Calculated properties

WSSe in Pmma, sheet, 2 layers
functional: r2SCAN+D3(BJ)
mh* (harmonic average over directions): 1.084 m₀

AlGa4Sb3Se3 in Pmm2
functional: r2SCAN meta-GGA
mh* (harmonic average over directions): 0.237 m₀
ΔH_mix relative to Al5Sb3Se3 (Pmm2) and Ga5Sb3Se3 (Pmm2): 28.44 meV/atom

rhombohedral Zn4MgS3Te2 in R3m
functional: OFR2
mh* (harmonic average over directions): 0.381 m₀

orthorhombic ZrHf2N4 in Cmcm
functional: mBJ
mh* (harmonic average over directions): 0.792 m₀

YFeF6 in Fm-3m
functional: DFT-LDA
remark: doubtful
mh* (harmonic average over directions): 1.419 m₀

rhombohedral CdRb2K2P2 in R3m
functional: PBEsol+D3(BJ)
mh* (harmonic average over directions): 2.078 m₀
ΔH_mix relative to Rb4CdP2 (R-3m) and K4CdP2 (R-3m): 6.364 meV/atom
shear modulus (VRH average): 8.98 GPa
Young's modulus (Voigt–Reuss–Hill average): 23.58 GPa
highest Gamma-point phonon wavenumber of the calculated cell: 361.4 1/cm
Poisson's ratio (Voigt–Reuss–Hill average): 0.314

cubic Na6TeSeH2 in Fm-3m
functional: PBEsol+D3(BJ)
mh* (harmonic average over directions): 0.888 m₀
shear modulus (VRH average): 24.76 GPa
Young's modulus (Voigt–Reuss–Hill average): 58.94 GPa
highest Gamma-point phonon wavenumber of the calculated cell: 862.2 1/cm
ΔH_mix relative to Na3TeH (Pm-3m) and Na3SeH (Pm-3m): 8.764 meV/atom
Poisson's ratio (Voigt–Reuss–Hill average): 0.190

Zn5S2SeTe2 in I-4m2
functional: GGA-PBEsol
mh* (harmonic average over directions): 0.251 m₀
shear modulus (VRH average): 28.02 GPa
Young's modulus (Voigt–Reuss–Hill average): 73.14 GPa
elastic stiffness c11: 109.5 GPa
elastic stiffness c12: 30.07 GPa

monoclinic CdN6 in C2
functional: GGA-PBEsol
remark: doubtful
mh* (harmonic average over directions): 2.629 m₀

orthorhombic V3Ta3N10 in Amm2
functional: r2SCAN meta-GGA
mh* (harmonic average over directions): 0.456 m₀

orthorhombic Cu2MgSiS2Se2 in Fmm2
functional: BEEF-vdW
mh* (harmonic average over directions): 0.544 m₀

cubic Nb3TaAg4O12 in Im-3m
functional: GGA-PBEsol
mh* (harmonic average over directions): 1.637 m₀
shear modulus (VRH average): 84.93 GPa
Young's modulus (Voigt–Reuss–Hill average): 224.8 GPa
highest Gamma-point phonon wavenumber of the calculated cell: 903.5 1/cm
Poisson's ratio (Voigt–Reuss–Hill average): 0.323
polycrystalline longitudinal elastic wave velocity vl: 6.679 km/s

monoclinic Zn5Mg3O8 in Pm
functional: GGA-PBEsol
mh* (harmonic average over directions): 0.708 m₀

monoclinic Hg3Pb2SnCa3O6Cl6 in Cm
functional: HLE16
remark: doubtful
mh* (harmonic average over directions): 1.786 m₀

tetragonal PbCs2Cl2At2 in I4/mmm
functional: GGA-PBEsol
mh* (harmonic average over directions): 0.599 m₀
shear modulus (VRH average): 5.06 GPa
Young's modulus (Voigt–Reuss–Hill average): 13.60 GPa
elastic stiffness c11: 38.54 GPa
elastic stiffness c12: 8.39 GPa

monoclinic HgMg3O2S2 in C2
functional: GGA-PBEsol
mh* (harmonic average over directions): 3.489 m₀
shear modulus (VRH average): 22.51 GPa
Young's modulus (Voigt–Reuss–Hill average): 61.65 GPa
highest Gamma-point phonon wavenumber of the calculated cell: 552.7 1/cm
ΔH_mix relative to Hg2OS (I-42d) and Mg2OS (I-42d): -22.06 meV/atom
Poisson's ratio (Voigt–Reuss–Hill average): 0.369